{"formula": "the reaction Ir(hfac)(CO)2* → Ir(CF3C(O)CC(CF3)O)(CO)2* + H* on Ir(111) precovered with 5.6 CO per nm²", "case": "1.61 nm² cell, hfac: hexafluoroacetylacetonate", "xc": "harmonic transition-state theory on RPBE//rev-vdW-DF2", "remark": "may be too fast, as any rise to the separated fragments isn't counted", "log10 of the probability of reaction per impinging gas molecule at 300 °C, provided the layer does not block it": -32.7}
{"formula": "HCOOH* dissociation into COOH* + H* on the Ru(101̄5) surface at an acac coverage of 1.8 nm⁻²", "case": "1.69 nm² cell, acac: acetylacetonate", "xc": "harmonic transition-state theory on rev-vdW-DF2", "remark": "this method missed its lab check on clean surfaces' barriers; any barrier to entering the layer is left out; the saddle is mainly another motion than the bond's breaking", "log10 of the probability of reaction per impinging gas molecule at 300 °C, provided the layer does not block it": 0.0}
{"formula": "reaction Mo(PhMe)2* → Mo(cyclo[C(CH2)CHCHCHCHCH])(PhMe)* + H* on Mo(110) precovered with 9.1 O per nm²", "case": "1.75 nm² cell", "xc": "harmonic transition-state theory on optB88-vdW//rev-vdW-DF2", "remark": "the same calculation in rev-vdW-DF2 missed its lab check on clean surfaces' barriers; the barrier may be too high, as the path starts above the reactants' lowest state; the layer rearranges into a higher form than its reference, and a lower one may exist; any barrier to entering the layer is left out", "log10 of the probability of reaction per impinging gas molecule at 300 °C, provided the layer does not block it": -0.9}